Simulation summary

According to DFT (r2SCAN), the Ti-W-Ni compound Ti2WNi (space group Fm-3m) (+0.5% uniaxial strain along [001]) has a calculated E_gap of 0.00 eV.
At the DFT-LDA level, Y2PtCuAl4 (space group Amm2) shows a calculated E_gap of 0.00 eV.
At the revM06 level, AlAsGaSb (space group P3m1) shows a calculated E_gap of 2.13 eV.
At the DD-RSH-CAM level, F6PTl (space group R-3) (on the lattice of TlAsF6) shows a calculated E_gap of 9.81 eV.
According to HISS, Bi6S2Se2Te5 (space group C2/m) has a calculated E_gap of 1.08 eV.
According to hybrid DFT (HSE06), SnTe (space group R-3m) has a calculated E_gap of 0.00 eV. As measured, SnTe (Fm-3m) has a band gap of 0.3 eV (0 K).
At the hybrid DFT (HSE06) level, the Zr-V-Ag compound ZrVAg (space group P4/nmm) (at 7.5 GPa) shows a calculated E_gap of 0.00 eV.
At the HISS level, tin sulfide (SnS2) (space group Pnnm) (on the lattice of PbS2) shows a calculated E_gap of 0.92 eV. Measurements on unstrained SnS2 (hexagonal, P-3m1) find a band gap of 2.3 eV.